Calculated properties

Compound & Space group & Case & Functional & Result \\
\hline
Sb4SeTe5 & Cm & Si substituting for Sb (site 3 of 4), 25% Si & DFT (PBEsol) & computed E$_{LUMO}$ − E$_{HOMO}$ 0.000 eV \\
VNbZnCdO$_{7}$ & #1 & aluminum substituting for cadmium (Al$_{\mathrm{Cd}}$), on 1 of 4 sublattice sites & B3LYP & computed E$_{LUMO}$ − E$_{HOMO}$ 2.546 eV; total spin magnetic moment of the cell 1 μB; maximum site-projected spin moment 0.701 μB \\
GaIn$_{2}$AlAs$_{2}$Sb$_{2}$ & #25 & neutral aluminum-on-indium antisite (Al$_{\mathrm{In}}$), 32-atom supercell & DFT (PBEsol) & computed E$_{LUMO}$ − E$_{HOMO}$ 0.000 eV \\
MoSSe & #187 & neutral vacancy on the sulfur sublattice (V$_{\mathrm{S}}$), 24-atom supercell & vdW-DF-cx & computed E$_{LUMO}$ − E$_{HOMO}$ 0.034 eV \\
SnSi$_{2}$Ge$_{3}$ & #1 & - & rev-vdW-DF2 & computed E$_{LUMO}$ − E$_{HOMO}$ 0.000 eV \\
CoAgO$_{2}$ & #194 & zinc substituting for cobalt (Zn$_{\mathrm{Co}}$), doped with 25% zinc & WC & computed E$_{LUMO}$ − E$_{HOMO}$ 0.000 eV \\
GaAlSb2 & P3m1 & C substituting for Sb (site 5 of 6), 1 in 18 & DFT (PBE) & computed E$_{LUMO}$ − E$_{HOMO}$ 0.000 eV \\
HgCd$_{5}$S$_{3}$Te$_{3}$ & #156 & phosphorus substituting for tellurium (P$_{\mathrm{Te}}$) (site 2 of 3), on 1 of 9 sublattice sites & PBE+D3 & computed E$_{LUMO}$ − E$_{HOMO}$ 0.000 eV \\
rock-salt ScN & #225 & sulfur substituting for nitrogen (S$_{\mathrm{N}}$), on 1 of 16 sublattice sites & DFT-LDA & computed E$_{LUMO}$ − E$_{HOMO}$ 0.000 eV \\
B20 RhSi & #198 & arsenic substituting for silicon (As$_{\mathrm{Si}}$), on 1 of 16 sublattice sites & DFT (PBEsol) & computed E$_{LUMO}$ − E$_{HOMO}$ 0.000 eV \\
TiSSe & - & neutral vacancy on the titanium sublattice (V$_{\mathrm{Ti}}$) in a sheet, 36-atom supercell & GFN1-xTB (tight binding) & computed E$_{LUMO}$ − E$_{HOMO}$ 0.015 eV \\
Ga3Al3As5Sb & P3m1 & Si substituting for As (site 3 of 5), 1 in 15 & DFT (PBEsol) & computed E$_{LUMO}$ − E$_{HOMO}$ 0.000 eV \\
Al2CO & Ima2 & Cl substituting for O (site 2 of 2), 1 in 8 & vdW-DF2 & computed E$_{LUMO}$ − E$_{HOMO}$ 0.000 eV \\
SnGeSSe & R3m & P substituting for Se, 25% P & DFT-LDA & computed E$_{LUMO}$ − E$_{HOMO}$ 0.000 eV \\
ordered Ge$_{0.5}$Si$_{2.5}$N$_{4}$ & #166 & neutral vacancy on the silicon sublattice (V$_{\mathrm{Si}}$) (4-fold site), 28-atom supercell & DFT (PBE) & computed E$_{LUMO}$ − E$_{HOMO}$ 0.000 eV \\
ordered Sn$_{0.5}$Ge$_{0.5}$O$_{2}$ & #65 & fluorine substituting for oxygen (F$_{\mathrm{O}}$) (next to 1 Ge and 2 Sn), on 1 of 16 sublattice sites & DFT (PBE) & computed E$_{LUMO}$ − E$_{HOMO}$ 0.000 eV \\